optB86b-vdW gives 1L-PtSe₂ on polar 1L-CuBiP₂Se₆ (√3×√3 supercell stacked on 1×1 with a 30° rotation, lattice mismatch taken up by the polar layer, whose dipole points away from the PtSe₂ on its side without Cu) (remark: not checked against measurements; sensitive to the choice of valence shells) an interlayer adhesion energy of 21.95 meV/Å^2 and a d_int (distance between the layers' facing atomic planes) of 3.090 Å.
optB86b-vdW gives multilayer WS₂ with 5 layers in AbA–BcB–AbA–BcB–AbA registry (stacking written from the bottom layer up, anion sites capitalized) (remark: not checked against measurements; this method probably binds layers somewhat too strongly) an interlayer binding energy Eb per interface of 25.10 meV/Å^2.
r²SCAN+rVV10 gives ZrSSe over HfSe₂ (Se, Zr and S planes from the bottom up) under AbC AcB-to-AbC BaC sliding (stacking written from the bottom layer up, anion sites capitalized, lattice mismatch fully accommodated by strain) (remark: not checked against measurements) an interlayer adhesion energy in AbC BaC stacking of 16.56 meV/Å^2, an energy barrier to interlayer sliding away from AbC BaC stacking of 13.25 meV per unit cell, an area-normalized sliding barrier from AbC BaC stacking of 1.093 meV/Å^2, an energy barrier to interlayer sliding away from AbC AcB stacking of 12.85 meV per unit cell and a maximum interlayer shear stress for sliding out of AbC BaC stacking of 254 MPa.
rev-vdW-DF2 predicts that a bilayer of WSiGeN4 (N-Ge-N-W-N-Si-N from the bottom) on WSiGeN4 (N-Si-N-W-N-Ge-N from the bottom) sliding from AbBcBbA BaAcAaB to AbBcBbA CbBaBbC stacking (sites lettered from the bottom, anions in capitals) (remark: not checked against measurements; this method probably binds layers somewhat too strongly) has an interlayer binding energy (in AbBcBbA BaAcAaB stacking) of 23.33 meV/Å², a sliding barrier (out of AbBcBbA BaAcAaB stacking) of 32.64 meV per unit cell, a sliding barrier per area (out of AbBcBbA BaAcAaB stacking) of 4.306 meV/Å² and a sliding barrier (out of AbBcBbA CbBaBbC stacking) of 1.55 meV per unit cell.
optB86b-vdW gives a bilayer of GaSe-type GaInSe2 (Se-In-Ga-Se from the bottom) on SnSe2 sliding from AbC AbbA to AbC BccB stacking (stacking written from the bottom layer up, anion sites capitalized, lattice mismatch fully accommodated by strain) (remark: not checked against measurements; sensitive to the choice of valence shells) an interlayer binding energy (in AbC AbbA stacking) of 19.99 meV/Å², a sliding barrier out of AbC AbbA stacking of 21.91 meV per unit cell, an area-normalized sliding barrier for sliding away from AbC AbbA stacking of 1.697 meV/Å^2, an activation energy for interlayer sliding from AbC BccB stacking of 14.39 meV per unit cell and a peak interlayer shear stress (out of AbC AbbA stacking) of 363 MPa.
rev-vdW-DF2 gives an anti-aligned CdCl₂-on-SnSe₂ bilayer under in-plane interlayer translation from the AbC AcB to the AbC BaC registry (stacking written from the bottom layer up, anion sites capitalized, lattice mismatch fully accommodated by strain) (remark: not checked against measurements; sensitive to the choice of valence shells) an interlayer adhesion energy in AbC AcB stacking of 13.41 meV/Å^2, an energy barrier to interlayer sliding away from AbC AcB stacking of 13.50 meV per unit cell, an area-normalized sliding barrier from AbC AcB stacking of 1.059 meV/Å^2, an energy barrier to interlayer sliding away from AbC BaC stacking of 13.11 meV per unit cell and a maximum interlayer shear stress for sliding out of AbC AcB stacking of 236 MPa.
optB86b-vdW gives 4-layer GaSe with AbbA BccB CaaC BccB stacking (stacking written from the bottom layer up, anion sites capitalized) (remark: not checked against measurements; sensitive to the choice of valence shells) an interlayer binding energy Eb per interface of 18.74 meV/Å^2.
optB86b-vdW gives single-layer GaSe stacked on polar single-layer Ga₂Se₃ with the α-In₂Se₃ structure (GaSe (1×1) on the four-coordinate face of the polar monolayer (1×1), the latter strained to match and polarized toward the interface) (remark: not checked against measurements; sensitive to the choice of valence shells) an interlayer adhesion energy of 19.02 meV/Å^2 and a d_int (distance between the layers' facing atomic planes) of 3.180 Å.
optB86b-vdW predicts that a bilayer of GaSe-type GaInS2 (S-In-Ga-S from the bottom) on SnSe2 sliding from AbC AbbA to AbC BccB stacking (stacking written from the bottom layer up, anion sites capitalized, lattice mismatch fully accommodated by strain) (remark: not checked against measurements; sensitive to the choice of valence shells) has an interlayer binding energy (in AbC AbbA stacking) of 19.78 meV/Å², a sliding barrier out of AbC AbbA stacking of 18.99 meV per unit cell, an area-normalized sliding barrier for sliding away from AbC AbbA stacking of 1.540 meV/Å^2, an activation energy for interlayer sliding from AbC BccB stacking of 13.41 meV per unit cell and a peak interlayer shear stress (out of AbC AbbA stacking) of 338 MPa.
optB86b-vdW gives 5-layer WSe₂ (stacking AbA, CaC, AcA, BaB, AbA) (stacking written from the bottom layer up, anion sites capitalized) (remark: not checked against measurements; sensitive to the choice of valence shells) an interlayer binding energy Eb per interface of 25.13 meV/Å^2.
r²SCAN+rVV10 predicts that PtSSe over PtS₂ (S, Pt and Se planes from the bottom up) under AbC AcB-to-AbC BaC sliding (stacking written from the bottom layer up, anion sites capitalized, lattice mismatch fully accommodated by strain) (remark: not checked against measurements) has an interlayer adhesion energy in AbC AcB stacking of 20.21 meV/Å^2, an energy barrier to interlayer sliding away from AbC AcB stacking of 25.10 meV per unit cell, an area-normalized sliding barrier from AbC AcB stacking of 2.281 meV/Å^2, an energy barrier to interlayer sliding away from AbC BaC stacking of 23.55 meV per unit cell and a maximum interlayer shear stress for sliding out of AbC AcB stacking of 559 MPa.
optB86b-vdW predicts that an antiparallel bilayer of CdI2-type ZnBr2 on SnSe2 sliding from AbC AcB to AbC BaC stacking (sites lettered from the bottom, anions in capitals, strained to a common lattice) (remark: not checked against measurements; sensitive to the choice of valence shells) has an interlayer adhesion energy in AbC AcB stacking of 17.81 meV/Å^2, an energy barrier to interlayer sliding away from AbC AcB stacking of 14.99 meV per unit cell, an area-normalized sliding barrier from AbC AcB stacking of 1.205 meV/Å^2, an energy barrier to interlayer sliding away from AbC BaC stacking of 12.64 meV per unit cell and a maximum interlayer shear stress for sliding out of AbC AcB stacking of 268 MPa.
optB86b-vdW predicts that a bilayer of MoSiGeN4 (N-Ge-N-Mo-N-Si-N from the bottom) on WSi2N4 sliding from AbBcBbA BcCaCcB to AbBcBbA CaAbAaC stacking (stacking written from the bottom layer up, anion sites capitalized, lattice mismatch fully accommodated by strain) (remark: not checked against measurements; this method probably binds layers somewhat too strongly) has an interlayer binding energy (in AbBcBbA BcCaCcB stacking) of 26.78 meV/Å², a sliding barrier (out of AbBcBbA BcCaCcB stacking) of 14.79 meV per unit cell, a sliding barrier per area (out of AbBcBbA BcCaCcB stacking) of 1.989 meV/Å² and a sliding barrier (out of AbBcBbA CaAbAaC stacking) of 9.90 meV per unit cell.
r²SCAN+rVV10 predicts that monolayer boron phosphide on a polar monolayer of α-In2Se3-type Ga2S3 (2×2 on √3×√3 cells, rotated by 30°, the polar layer strained to fit, the polar layer's dipole away from boron phosphide, which lies on its sixfold side) (remark: not checked against measurements) has an interlayer adhesion energy of 14.03 meV/Å^2, a d_int (distance between the layers' facing atomic planes) of 3.610 Å, an out-of-plane electrostatic potential difference Δφ, vacuum above minus below of -1.308 V and an electron transfer from the polar layer to boron phosphide of -7.74 ×10¹² cm⁻².
optB86b-vdW predicts that 4-layer GaS with AbbA BccB CaaC BccB stacking (stacking written from the bottom layer up, anion sites capitalized) (remark: not checked against measurements; this method probably binds layers somewhat too strongly) has an interlayer binding energy Eb per interface of 19.26 meV/Å^2.
optB86b-vdW predicts that a 5-layer stack of MoS2 in AbA BcB CbC BcB CaC stacking (sites lettered from the bottom, anions in capitals) (remark: not checked against measurements; this method probably binds layers somewhat too strongly) has an interlayer binding energy Eb per interface of 25.28 meV/Å^2.